First-principles data

pseudomorphic Si0.5Ge0.5(001)-2×1 on the Si lattice (−2.0% strain), with co-adsorbed H on sites surrounding the reaction site, reaction Si2H6(g) → SiH3* + SiH3* (dissociative adsorption) at the two atoms of one dimer (bare Ge and bare Ge), surface cell area 2.36 nm²; transition-state theory on r²SCAN+rVV10 (remark: this method missed its lab check on barriers; one random arrangement of the alloy); log10 k (s⁻¹) for barrier crossing from the adsorbed state, 800 °C: 9.6; log10 k (s⁻¹) for barrier crossing from the adsorbed state, 1000 °C: 9.9
hydroxylated α-cristobalite SiO2(101) (4.9 OH/nm², single silanols), etch step (*O)3SiH + HF(g) + H2O(g) → (*O)3SiF + H2(g) + H2O(g) (HF replacing H, with H2O as the proton's relay), 1.63 nm² supercell; transition-state theory on RPBE//r²SCAN+rVV10 (remark: r2SCAN+rVV10 missed its lab check on barriers); log₁₀ of the surface reaction rate constant k (s⁻¹) from the adsorbed state at 25 °C: -16.8; log₁₀ of the surface reaction rate constant k (s⁻¹) from the adsorbed state at 250 °C: -4.7; log₁₀ of the surface reaction rate constant k (s⁻¹) from the adsorbed state at 600 °C: 1.6
H-saturated Si(100)-2×1 (two H per dimer, one on each Si), reaction Si-H* + ZrCl4 → Si-Cl* + ZrHCl3 (ligand's swap with surface hydrogen), 1.18 nm² surface cell; transition-state theory on rev-vdW-DF2//r²SCAN+rVV10 (remark: not checked against measurements; the products lie above the transition state); log10 k for the surface reaction of the adsorbed reactant (k in s⁻¹, 300 °C): 2.8; log10 k for the surface reaction of the adsorbed reactant (k in s⁻¹, 400 °C): 4.2
β-Si3N4(0001) (NH2: 6.0/nm², NH: 6.0/nm²), reaction N-SiH2(NEt2)* + N → N-SiH(NEt2)* + NH (hydrogen abstraction by a radical; following N-H* + SiH2(NEt2)2 → N-SiH2(NEt2)* + HNEt2; the grafted Si is bonded to one NH of the surface), 1.50 nm² surface cell; transition-state theory on rev-vdW-DF2//r²SCAN+rVV10 (remark: not checked against measurements; the products lie above the transition state); log10 k for the surface reaction of the adsorbed reactant (k in s⁻¹, 100 °C): 11.3; log10 k for the surface reaction of the adsorbed reactant (k in s⁻¹, 200 °C): 11.6; log10 k for the surface reaction of the adsorbed reactant (k in s⁻¹, 300 °C): 11.7